With HSE06+D3(BJ), we obtain for carbon dioxide (CO2) [C2/c] (at 3 gigapascals) a calculated smallest valence-to-conduction band gap at the same k-point of 8.604 eV and a directionally averaged hole effective mass (harmonic mean) of 2.523 mₑ.
With DSH, we obtain for C8H4As2 [P21/c] a calculated smallest valence-to-conduction band gap at the same k-point of 3.073 eV.
Calculations on scheelite SrWO4 [I41/a] (+3% uniaxial strain along [110], other dimensions held) with DD-RSH-CAM yield a calculated smallest valence-to-conduction band gap at the same k-point of 7.795 eV.
Calculations on C4F6 [R-3m] (+2% (0001) biaxial strain) with HSE06+D3 yield a calculated smallest valence-to-conduction band gap at the same k-point of 7.741 eV, a total energy per atom referenced to zero strain of -0.566 meV atom⁻¹ and a mean biaxial stress (tension positive) of 0.322 GPa.